1. arsenopyrite-type RuSbTe: HSE06 theoretical direct band gap 1.57 eV; vs measured: band gap = 0.5 eV (thermal gap, from data above 500 K, resistivity vs temperature)
2. TlPbBi [P6_3mc]: r²SCAN+rVV10 magnetization M 0.00 μ_B/atom
3. RbHgF3 [P6_3/mmc]: r2SCAN ε_inf 2.31, wavenumber of the lowest optical phonon at the Γ point 38 cm-1, wavenumber of the highest vibrational mode at the Brillouin zone center with TO–LO splitting 526 cm-1
4. LiInSnTe4 [I-4]: r²SCAN+rVV10 D_calc 5.12 g/cc, energy above the lowest-energy combination of other phases 30 meV atom⁻¹, cohesive energy per atom 3.02 eV atom⁻¹